Hf2ZrNb2N5 (space group I4mm) was studied in r²SCAN, where its N(E) within ~0.2 eV of E<sub>F</sub> equals 0.345 states/eV per atom.
InSc<sub>2</sub> (space group P6<sub>3</sub>/mmc) (biaxially strained by -0.5% in the (11-20) plane) was studied in GGA-PBE, where its N(E) within ~0.2 eV of E<sub>F</sub> equals 1.337 states/eV per atom, its energy relative to the unstrained structure equals 0.322 meV atom⁻¹ and its mean in-plane stress σ<sub>∥</sub> (positive = tensile) equals -0.621 GPa.
Within GGA-PBEsol, GaTi<sub>2</sub> (space group P6<sub>3</sub>/mmc) (+2% uniaxial deformation along [11-20], cell otherwise fixed) is found to have a N(E) within ~0.2 eV of E<sub>F</sub> of 1.193 states/eV per atom, an energy relative to the unstrained structure of 5.076 meV atom⁻¹ and a tension-positive uniaxial stress of 4.761 GPa.
Within LDA (VWN), PtAg2H2 (space group Immm) is found to have a N(E) within ~0.2 eV of E<sub>F</sub> of 0.167 states/eV per atom.
Within GGA-PBE, Ag is found to have a N(E) within ~0.2 eV of E<sub>F</sub> of 0.274 states/eV per atom, an average v<sub>F</sub> of 14.04 10⁵ m/s, a Hill-averaged shear modulus G<sub>H</sub> of 27.35 GPa, an aggregate Young's modulus Y (VRH) of 74.48 GPa, a second-order elastic constant C<sub>11</sub> of 109.5 GPa and a second-order elastic constant C<sub>12</sub> of 80.12 GPa. Experimentally, it has a shear modulus of 30 GPa (bulk), a Young's modulus of 83 GPa (bulk reference value), a C11 of 124 GPa (A1, single crystal, 298 K, adiabatic) and a C12 of 93.4 GPa (single crystal, 293 K).
Within r²SCAN, VTiZrN<sub>3</sub> (space group P3m1) (biaxially strained by -1% in the (11-20) plane) is found to have a N(E) within ~0.2 eV of E<sub>F</sub> of 0.478 states/eV per atom.
Within GGA-PBEsol, NbTiBa<sub>2</sub>O<sub>6</sub> (space group P4/mmm) (at 7.5 gigapascals) is found to have a N(E) within ~0.2 eV of E<sub>F</sub> of 0.187 states/eV per atom.
Within LDA, MnRbTe<sub>2</sub> (space group I-4m2) ((001)-plane biaxial strain: +3%, cell clamped out of plane) is found to have a N(E) within ~0.2 eV of E<sub>F</sub> of 0.459 states/eV per atom, an average v<sub>F</sub> of 3.609 10⁵ m/s, a spin polarization near E<sub>F</sub> of 98.66 %, a maximum spin magnetic moment on a single atom of 3.968 μ_B and a mean in-plane stress σ<sub>∥</sub> (positive = tensile) of 1.918 GPa.
Cu<sub>3</sub>AsSe<sub>4</sub> (space group I-42m) (uniaxially strained by -1.5% along [001]) was studied in GGA-PBEsol, where its N(E) within ~0.2 eV of E<sub>F</sub> equals 0.323 states/eV per atom, its energy relative to the unstrained structure equals 0.593 meV atom⁻¹ and its tension-positive uniaxial stress equals -0.596 GPa.
CdAgAuPd (space group R-3m) (at 5 gigapascals) was studied in GGA-PBE, where its N(E) within ~0.2 eV of E<sub>F</sub> equals 0.335 states/eV per atom.
Within LDA+SOC, In<sub>2</sub>SbF (space group P-6m2) (remark: doubtful) is found to have a N(E) within ~0.2 eV of E<sub>F</sub> of 0.424 states/eV per atom.
Ti<sub>2</sub>LaS<sub>4</sub>I (space group P4/mmm) (lattice fixed to that of YTi<sub>2</sub>S<sub>4</sub>I) was studied in GGA-PBEsol, where its N(E) within ~0.2 eV of E<sub>F</sub> equals 0.483 states/eV per atom.
Within GGA-PBE, cubic RuCaO<sub>3</sub> is found to have a N(E) within ~0.2 eV of E<sub>F</sub> of 0.396 states/eV per atom and a spin polarization near E<sub>F</sub> of -10.48 %.
Within PBE+D3(BJ), ReWSSe<sub>3</sub> (space group P3m1) is found to have a N(E) within ~0.2 eV of E<sub>F</sub> of 0.463 states/eV per atom.
InBNP (space group P3m1) was studied in rev-vdW-DF2, where its N(E) within ~0.2 eV of E<sub>F</sub> equals 0.358 states/eV per atom.
Within GGA-PBE, HfVO4 (space group I-4m2) (on the lattice of TiVO4) is found to have a N(E) within ~0.2 eV of E<sub>F</sub> of 0.437 states/eV per atom, a spin polarization near E<sub>F</sub> of 90.03 % and a maximum spin magnetic moment on a single atom of 1.035 μ_B.